{"formula": "TaSiC2", "sg": "P3m1", "xc": "rSCAN", "electronic density of states near the Fermi level (within about 0.2 eV) [states/eV per atom]": 0.176}